First-principles data

| Formula | Case | Functional | Remark | Result |
|---|---|---|---|---|
| bilayer of GaSe-type GaInSe2 (Se-Ga-In-Se from the bottom) on GaSe-type GaInSe2 (Se-In-Ga-Se from the bottom) sliding from AbbA BaaB to AbbA CbbC stacking | sites lettered from the bottom, anions in capitals | r2SCAN+rVV10 | not checked against measurements; rough, as the fitted sliding curve is poor; the shear stress is rough | peak interlayer shear stress (out of AbbA CbbC stacking) 318 MPa |
| reaction Ir(cod)(Cp)* → Ir(Cp)* + cod* on Ir(111) precovered with 5.6 NH per nm² | 1.61 nm² cell, cod: 1,5-cyclooctadiene | harmonic transition-state theory on RPBE//rev-vdW-DF2 | the layer has a lower arrangement that the search missed; the search may have missed a lower arrangement of the layer; DFT didn't follow the whole path; may be too fast, as any rise to the separated fragments isn't counted | log10 γ (reaction probability per gas-phase collision with the surface, no blocking by the layer, 300 °C) -24.8 |
| Mn at the Σ3 (112)[1-10] symmetric tilt grain boundary in fcc Cu | substituting for Cu, 6.39 solute atoms per nm² | LDA | - | m_Mn, magnetic moment of the Mn solute 3.20 μB |
| amorphous indium zinc oxide with an atomic In:Zn ratio of 1:1 | O atom (neighbours Zn at 1.93 Å (which has 4 O), In at 2.03 Å (4 O), Zn at 2.05 Å (5 O), Zn at 2.08 Å (4 O); 2.42 Å from the defect) at an O vacancy (charge +2; the missing O was bonded to 2 In and 2 Zn; nearest metals In at 2.4 Å, In at 2.7 Å, Zn at 2.7 Å, Zn at 2.7 Å and Zn at 2.7 Å) | r2SCAN with a full core hole | such values missed their lab check; a learned potential made the glass | O K-edge XANES onset shift (same atom, with defect minus without) -0.38 eV; O K-edge absorption centroid shift relative to the same atom without the defect -0.32 eV |
| bimolecular gas-phase addition step HF + RuOF4 → Ru(OH)F5 | - | ωB97X-D3(BJ) | spin-contaminated | entropy of reaction at 298 K and 1 bar -106.1 J/(mol K); zero-point energy correction to the reaction enthalpy 2.2 kJ/mol |
| O3 adsorbed on Ru(0001) precovered with 3.1 Me-amd per nm² | 1.59 nm² cell, Me-amd: N,N'-dimethylacetamidinate | optB88-vdW//rev-vdW-DF2 | the same calculation in rev-vdW-DF2 missed its lab check on clean surfaces; includes a transfer of charge that depends on the cell, and is probably overstated; an adsorbed state may be short-lived; only a state on top of the layer, and a chemisorbed one may have been missed; it may split as it lands | E_ads (negative if bound) -1.85 eV |
| Ga-doped wurtzite Zn0.67Mg0.33O with Ga on 4.17% of cation sites and charge-compensating vacancies on 2.08% of cation sites | stress-free, one quasi-random Zn29Mg16Ga2O48 cell | r2SCAN+rVV10 | - | volumetric mass density 4.719 g/cc; effective frequency of polar phonons polarised perpendicular to c 435 1/cm; effective polar phonon frequency parallel to c 384 1/cm |
| amorphous phase of In-Ga-Zn-O with 1:4:1 cation stoichiometry | Ga atom (neighbours O at 1.83, 1.89 and 1.94 Å; H at 1.52 Å; nearest metal Ga at 3.11 Å; 1.52 Å from the defect) at an O vacancy holding one H (charge -1; as H on metal; the missing O was bonded to 1 In and 2 Ga; nearest metals In at 1.7 Å, Ga at 1.9 Å, Ga at 1.9 Å, Ga at 3.2 Å and Ga at 3.6 Å) | r2SCAN | such values missed their lab check; a learned potential made the glass; metals trap two of the electrons, and in HSE06 such forms are almost never as stable as charge +1 | ⁷¹Ga NMR quadrupolar coupling parameter C_Q -26.2 MHz; EFG asymmetry parameter η 0.46 |